Calculated properties

At the HSE06 level, V_Sn^{0} (site 1 of 4) in La3Co2Sn7 in No. 10 (24-atom host supercell, chemical potentials taken from the elemental phases) (remark: doubtful: it includes the strain energy of another functional's geometry) shows a formation energy of 1.22 eV. At the HSE06 level, a neutral Pd-on-Y antisite in Y3PdAl5 in P31m (27-atom cell, from the pure elements) (remark: doubtful: it includes the strain energy of another functional's geometry) shows a formation energy of 1.69 eV. At the r2SCAN+D4 level, a neutral H vacancy in CsNa2H2F in Immm (30-atom cell, from the pure elements) shows a formation energy of 1.23 eV. At the r2SCAN+D3(BJ)-ATM+SOC level, a neutral S-on-Se antisite (site 2 of 5) in W3Mo2S5Se5 in Cm (30-atom cell, from the pure elements) (remark: doubtful: it includes the strain energy of another functional's geometry) shows a formation energy of -0.45 eV. At the PET-MAD-S 1.6+D3(BJ) (machine-learned potential) level, V_Pb^{0} (site 2 of 2) in Pb3Zr2TiO9 in No. 38 (30-atom host supercell, chemical potentials taken from the elemental phases) shows a formation energy of 4.87 eV. According to vdW-DF2, V_Al^{0} (site 1 of 5) in ordered AlP0.8As0.2 in No. 8 (50-atom host supercell, chemical potentials taken from the elemental phases) (remark: doubtful: it includes the strain energy of another functional's geometry) has a formation energy of 4.17 eV. At the r²SCAN level, O_i^{0} in Ga7As5Sb2 in No. 1 (28-atom host supercell, chemical potentials taken from the elemental phases) shows a formation energy of -1.10 eV. At the r²SCAN level, V_Zn^{0} (site 1 of 2) in Hf5CuZn4 in No. 123 (40-atom host supercell, chemical potentials taken from the elemental phases) shows a formation energy of 1.89 eV. At the LDA level, a neutral Y vacancy in Y2Sn3Sb in I41/amd (24-atom cell, from the pure elements) (remark: doubtful: it includes the strain energy of another functional's geometry) shows a formation energy of 3.82 eV. At the PBEsol level, V_U^{0} in UCu5 in No. 216 (U-rich environment, 24 atoms per supercell) shows a formation energy of 0.76 eV. According to r²SCAN, Hf_Al^{0} (site 2 of 2) in Hf2ZrIrAu2Al3 in No. 38 (36-atom host supercell, chemical potentials taken from the elemental phases) has a formation energy of 1.25 eV. At the HSE06 level, V_S^{0} (3-fold site) in a sheet of TiSnSSe3 (36-atom host supercell, chemical potentials taken from the elemental phases) (remark: doubtful: it includes the strain energy of another functional's geometry) shows a formation energy of 0.82 eV.